Simulation summary

crystal  symmetry  case  functional  remark  result
MgF<sub>2</sub>(110)  -  reaction Mg(OH)2* → Mg vacancy + Mg(OH)2(g) at a top Mg atom (originally bonded to 5 F), simulation cell with a 1.58 nm² cross-section parallel to the surface  r2SCAN+rVV10  not checked against measurements  desorption energy of the etch product 6.37 eV
non-crystalline In-Ga oxide of metal composition In:Ga = 2:1  -  O atom (bonded to 2 In and 1 Ga; 2.45 Å from the defect) (the lower in coupling of 2 such) at interstitial H (charge -1; as H on metal; nearest metals Ga at 1.6 Å, In at 2.1 Å, Ga at 3.0 Å, Ga at 3.1 Å and Ga at 3.4 Å)  HSE06 on r2SCAN geometries  such values missed their lab check; a learned potential made the glass; usually not the lowest form at this charge  quadrupole coupling C_Q of ¹⁷O 5.20 MHz
initially bare (100) surface of NbN after replacing 5.2 N per nm² with 3 Cl each  -  removal of one surface atom as NbCl5(g), simulation cell with a 0.78 nm² cross-section parallel to the surface  RPBE//r2SCAN+rVV10  not checked against measurements; a rebuilt layer, which a real surface needn't reach; an upper bound; r2SCAN+rVV10's magnetism here may be an artefact; the slab may be too thin  removal energy (at the easiest site found, with any ligands taken from the surface) 0.45 eV
hexagonal BN  -  (Si<sub>B</sub> + B<sub>N</sub>) complex, at the measured lattice, charge +1, atom: B with 2 B at 1.57 Å and 1 Si at 1.85 Å, part of the defect  r2SCAN  -  Bader charge of B (ground state) -1.27 e; change in the Bader charge of B (from the perfect crystal) -3.49 e
4H-SiC  -  interstitial hydrogen atom complexed with substitutional vanadium on the silicon site, 4H polytype, charge -1, spin 1/2, on the hexagonal site of Si, about Cs symmetry, nucleus: V with 1 H at 1.66 Å and 4 C at 1.97 to 2.07 Å, part of the defect and with the most spin  DD-PBE0 on HSE06 geometries  not checked against measurements; a mean over unlike nuclei or directions; the sign means little, as η is near 1  quadrupole coupling eQVzz/h of ⁵¹V 10.1 MHz
non-crystalline In-Zn oxide of metal composition In:Zn = 5:1  -  In atom (bonded to 6 O; 3.98 Å from the defect) at an O vacancy (charge +2; the missing O was bonded to 3 In; nearest metals In at 2.3 Å, In at 2.5 Å, In at 3.2 Å, In at 3.6 Å and In at 3.7 Å)  r2SCAN  not checked against measurements; a learned potential made the glass; includes a lasting rearrangement of the glass; without the cell's charged background, about 0.2 eV higher per unit of positive charge; with the core hole its sign may differ  initial-state In 1s binding-energy shift (relative to its element's mean in the defect-free film) -0.40 eV; initial-state In 1s binding-energy shift (relative to the same atom without the defect) -0.07 eV
vacuum-separated HfO<sub>2</sub> (100) slab containing 6 cation planes and constructed from the non-centrosymmetric orthorhombic structure (space group Pca2_1)  -  polar axis along c, 1×2 supercell, clean surfaces, 2 Sm substituting for Hf in the outermost cation layer, 1 O vacancy, both per 51 Å² supercell  r2SCAN+rVV10  not checked against measurements; the doped film is only metastable  mean change on doping in the bond vectors of cation layer 1 (counted from the face near the dopants) 0.85 Å; mean change on doping in the bond vectors of cation layer 2 (counted from the face near the dopants) 0.35 Å; mean change on doping in the bond vectors of cation layer 3 (counted from the face near the dopants) 0.14 Å; mean change on doping in the bond vectors of cation layer 4 (counted from the face near the dopants) 0.03 Å; mean change on doping in the bond vectors of cation layer 5 (counted from the face near the dopants) 0.02 Å; mean change on doping in the bond vectors of cation layer 6 (counted from the face near the dopants) 0.01 Å
acetylacetone (enol) adsorbed on hydroxylated α-Al2O3(1-102), with 4.1 terminal OH and 4.1 bridging OH per nm²  -  coverage 0.82 per nm², reacted: split into C5H7O2 (on Al) and H (on O), 1 O-H bond opened  RPBE-D3//r2SCAN+rVV10  not checked against measurements; other products may be lower  reactive adsorption energy from the gas (negative if exothermic) -1.47 eV
bilayer of WSiGeN4 (N-Si-N-W-N-Ge-N from the bottom) on WSiGeN4 (N-Ge-N-W-N-Si-N from the bottom) sliding from AbBcBbA BaAcAaB to AbBcBbA CbBaBbC stacking  -  stacking written from the bottom layer up, anion sites capitalized  LDA  not checked against measurements; the LDA lacks long-range dispersion  interlayer binding energy (in AbBcBbA BaAcAaB stacking) 14.10 meV/Å²
gas-phase insertion reaction of GeH<sub>2</sub> with GeCl<sub>4</sub> giving GeH<sub>2</sub>ClGeCl<sub>3</sub>  -  -  PW6B95-D3(BJ)//ωB97X-D3(BJ)  -  reaction enthalpy at 298 K -198.9 kJ/mol
NiSi  Pnma  Pd randomly substituted for Ni, 24% of Ni sites, equivalent to 12.0 per 100 total lattice sites, no thermal vibrations, isotropic average  r2SCAN + Kubo-Greenwood on PBEsol geometries  the extrapolation to zero broadening is over 20% unsure  residual resistivity 10.6 μΩ cm; residual resistivity per defect concentration 0.88 μΩ cm per % of sites
solid Cr(C5H5)(allyl)(CO)2  -  molecular crystal, space group P21/c, 8 formula units per primitive cell, an ordered model of a disordered crystal  rev-vdW-DF2  this method missed its lab check on differences between like compounds; probably too high, as the crystal has no thermal expansion or disorder  sublimation entropy at 298 K and 1 bar 196 J/(mol K)
amorphous HfO<sub>2</sub>/amorphous Al<sub>2</sub>O<sub>3</sub> heterostructure  -  Hf atom (bonded to 6 O at 1.99 to 2.23 Å; 4.7 Å from the defect's centre; 1.6 Å into the amorphous HfO2 from the interface) at an O vacancy with added H (charge +3; 1.2 Å into the amorphous HfO2 from the interface) in a stack  PBEsol ΔSCF on HSE06 geometries  atoms' shifts narrowly missed their lab check; one small model of the interface; includes a wider rearrangement of the stack; atoms move off their sites; the passivant doesn't stay bonded at the defect; the frozen core made Hf's shifts 21% too large in test molecules  core-level Hf 4f binding-energy shift (relative to the mean line inside the amorphous HfO2 without the defect) 0.31 eV; initial-state part of the Hf 4f shift (relative to the mean line inside the amorphous HfO2 without the defect) 0.23 eV; final-state (screening) part of the Hf 4f shift (relative to the mean line inside the amorphous HfO2 without the defect) 0.08 eV
reaction CH2C(CH2)NC* → CH2CCH2* + CN* on Ni-terminated δ-Ni2Si(100) (axes b < a < c) precovered with 8.6 SiCl per nm²  -  1.05 nm² of surface per periodic cell  RPBE//rev-vdW-DF2  the layer has a lower arrangement that the search missed; the layer rearranges into a higher form than its reference, and a lower one may exist  activation barrier from the adsorbed reactant 2.43 eV
Rh  Fm-3m  cleavage along a (111) plane decorated with B interstitials, Γ_B = 4.0 nm⁻² (1 per 4 primitive 2D cells), cell charge q = 0, cleaved between atomic planes spaced by 2.19 Å  PBEsol on rescaled r2SCAN geometries  not checked against measurements; may be of another magnetic state  change in the relaxed work of separation per B atom (its segregation energy from the crystal to the new surface, negative if it embrittles) -0.12 eV; relative change in the relaxed work of separation (from the pure crystal's) -1.6 %; relaxed work of separation (both faces together) 4.83 J/m²
gaseous MgCl(OMe)  -  name: chloro(methoxo)magnesium  binary-encounter-Bethe (BEB) theory on G0W0 levels//ωB97X-D3(BJ)  this method missed its lab check  peak total electron-impact ionization cross section 11.1 Å²
non-crystalline Ga-Zn oxide of metal composition Ga:Zn = 2:1  -  O atom (bonded to 2 Ga and 1 Zn; 2.54 Å from the defect) at interstitial H (charge -1; as H on metal; nearest metals Ga at 1.5 Å, Zn at 2.4 Å, Ga at 2.5 Å, Ga at 2.9 Å and Ga at 3.3 Å)  LAK on r2SCAN geometries  such values missed their lab check; a learned potential made the glass; usually not the lowest form at this charge  quadrupole coupling C_Q of ¹⁷O 3.25 MHz
the reaction Al(CH3CH(CH2)CH3)2(Cp)* → Al(CH3CH(CH2)CH3)2* + (Cp)* on Al/Ru-terminated RuAl(110)  -  -  harmonic transition-state theory on optB88-vdW//rev-vdW-DF2  the same calculation in rev-vdW-DF2 missed its lab check on barriers; an adsorbate's ring lies on the surface, and has nearly left its metal  log10 of the forward rate constant in s⁻¹ (200 °C) 10.3; log10 of the forward rate constant in s⁻¹ (300 °C) 11.0; log10 of the forward rate constant in s⁻¹ (400 °C) 11.5
GaP  F-43m  interstitial lithium at the 90° Shockley partial with an phosphorus core, Burgers vector 1/6⟨112⟩, line along ⟨110⟩, glide plane (111), core structure: glide set, with the double-period reconstruction, one defect per 15.4 Å of line  r2SCAN  -  distance from Li to its nearest atom (at the core, charge -1) 2.32 Å; Löwdin charge of Li (at the core, charge -1) 0.74 e; distance of its best site from the core's centre (charge -1) 1.8 Å; excess Voronoi volume of its best site in the clean core (charge -1) 3.5 %
C<sub>2</sub>H<sub>6</sub>(ads) → C<sub>2</sub>H<sub>5</sub>(ads) + H(ads) on the W(110) surface  -  -  r2SCAN+rVV10//rev-vdW-DF2  the same calculation in rev-vdW-DF2 missed its lab check  activation barrier from the adsorbed reactant 0.60 eV; energy of the transition state relative to the gas-phase reactant 0.29 eV
NbAs  I4<sub>1</sub>md  freestanding 1.73 nm thick membrane with (100) surface orientation, made, 10-atomic-layer-thick film  PBEsol on rescaled r2SCAN geometries  not checked against measurements  excess energy over the bulk crystal (0 K) 0.318 eV/atom; excess energy per nominal surface area (0 K) 2.53 J/m²
CH3 adsorbed on Al-terminated γ-TiAl(110) precovered with 4.4 Al(CH3) per nm²  -  1.37 nm² of surface per periodic cell  r2SCAN+rVV10//rev-vdW-DF2  the same calculation in rev-vdW-DF2 missed its lab check on clean surfaces; the slab's lower magnetic state isn't used  adsorption energy (negative if bound) -1.84 eV; change in adsorption energy from the clean surface (positive if weaker) -0.15 eV
silicon-rich a-SiN:H ([H] = 13 at.%, cell composition Si<sub>52</sub>N<sub>56</sub>H<sub>16</sub>)  -  one NH3 molecule, at the migration bottleneck of one glass model, centred 1.57 Å from the nearest atom before gas insertion, tightest contact 1.31 Å from guest H to host H  r2SCAN+rVV10  the glass is a bond-switching model; bonds of the glass change; for the intact gas, which may also react with the glass; the gas only turns or shifts at the saddle; a lower path may be missing  length of the hop over the barrier 0.0 Å; largest net move of an atom of the glass in the hop over the barrier 0.0 Å; barrier of that single hop from its shallower side (at coarser settings) 0.33 eV; barrier of that single hop from its deeper side (at coarser settings) 0.33 eV
a-In–Ga–Zn–O with cation ratio In:Ga:Zn = 2:1:2  -  In atom (with a share of the trapped electrons; neighbours O at 2.14, 2.15 and 2.35 Å; nearest metal Zn at 2.71 Å; 3.26 Å from the defect) at interstitial H (charge -1; as a hydroxyl; nearest metals Ga at 2.3 Å, Zn at 2.4 Å, In at 2.9 Å, Zn at 3.1 Å and In at 3.3 Å)  HSE06 ΔSCF on r2SCAN geometries  not checked against measurements; a learned potential made the glass; the structure isn't a minimum in HSE06; metals trap two of the electrons, and in HSE06 such forms are almost never as stable as charge +1; includes a lasting rearrangement of the glass; without the cell's charged background, about 0.2 eV higher per unit of positive charge  core-level In 3d binding-energy shift (relative to its element's mean in the defect-free film) -0.38 eV
a-In–Ga–Zn–O with cation ratio In:Ga:Zn = 4:2:3  -  Zn atom (neighbours O at 1.90, 2.07 and 2.08 Å; H at 1.57 Å; nearest metal In at 3.07 Å; 1.57 Å from the defect) at an O vacancy holding one H (charge -1; as H on metal; the missing O was bonded to 3 In and 1 Zn; nearest metals In at 2.0 Å, In at 2.0 Å, Zn at 2.3 Å, In at 2.7 Å and Zn at 3.2 Å)  r2SCAN ΔSCF  not checked against measurements; a learned potential made the glass; it may ionize in a larger cell; metals trap two of the electrons, and in HSE06 such forms are almost never as stable as charge +1; without the cell's charged background, about 0.2 eV higher per unit of positive charge  core-level Zn 2p binding-energy shift (relative to its element's mean in the defect-free film) -0.17 eV
SiH<sub>3</sub>CH<sub>3</sub>* → SiH<sub>2</sub>CH<sub>3</sub>* + H* on Si-terminated tetragonal WSi<sub>2</sub>(112) with 14.5 preadsorbed Si atoms/nm²  -  1.24 nm² of surface per periodic cell  optB88-vdW//rev-vdW-DF2  not checked against measurements; the surface itself rearranges; the layer rearranges into a lower form than its reference; an adsorbed state may be short-lived; the search may have missed a lower arrangement of the layer  reaction energy (each species adsorbed separately) -1.24 eV
ZnTe  F-43m  B on Zn's site, charge +1  HSE06 (partly with r2SCAN force constants) + T-matrix  not checked against measurements; the defect's scattering is probably a little low; a charged defect's resonance can depend on the cell's size  lowest resonant phonon-scattering frequency (sharp or broad, from the scattering phase shifts) 2.5 THz
inward diffusion of B at the Mo(111) surface  -  1.9 B atoms/nm², from its most stable site up to 2.15 Å deep to that 2.15 to 4.3 Å deep  rev-vdW-DF2 + harmonic transition-state theory  not checked against measurements; a host atom moved far off its site  log10 of the rate constant in s⁻¹ (200 °C) -10.4; log10 of the rate constant in s⁻¹ (300 °C) -6.4; log10 of the rate constant in s⁻¹ (400 °C) -3.6
polar orthorhombic (Pca21) ZrO<sub>2</sub> with S on 1.56% of the anion sites  -  polarization flipped uniformly in a stress-free Zr<sub>32</sub>O<sub>63</sub>S cell, Pbcm route with oxygen moving to the other side of the cation planes  PBEsol  the same calculation in r2SCAN+rVV10 missed its lab check; real films switch at far lower fields  intrinsic coercive field from the path's steepest slope (forward) 13.1 MV/cm; intrinsic coercive field from the path's steepest slope (backward) 13.1 MV/cm
non-crystalline In-Ga oxide of metal composition In:Ga = 1:2  -  O atom (bonded to 3 Ga; 3.15 Å from the defect) at an O vacancy (charge 0; the missing O was bonded to 2 In and 1 Ga; nearest metals In at 1.8 Å, Ga at 1.8 Å, In at 2.5 Å, Ga at 3.6 Å and Ga at 3.6 Å)  r2SCAN  not checked against measurements; a learned potential made the glass; with the core hole its sign may differ  initial-state O 1s binding-energy shift (relative to its element's mean in the defect-free film) 0.04 eV; initial-state O 1s binding-energy shift (relative to the same atom without the defect) 0.01 eV
reaction Ru(C2H5)Cp(CO)2* → Ru(C2H5)(CO)2* + (Cp)* on Ru(10-15) precovered with 11.8 H per nm²  -  1.69 nm² of surface per periodic cell  rev-vdW-DF2  this method missed its lab check on clean surfaces' barriers; the barrier may be too high, as the path starts above the reactants' lowest state; DFT didn't follow the whole path  activation barrier from the adsorbed reactant 1.03 eV; energy of the transition state relative to the gas-phase reactant -1.02 eV
cubic GaAs  -  point defect Ru<sub>i</sub>, total magnetic moment 1 μB for q = +1 and 2 μB for q = 0  r2SCAN  such energies were too low in their lab check  vertical emission energy if radiative (electron capture at charge +1) 0.44 eV; vertical photoionization energy (electron release from charge 0) 0.74 eV; vertical emission energy if radiative (hole capture at charge 0) 0.22 eV; vertical photoionization energy (hole release from charge +1) 0.52 eV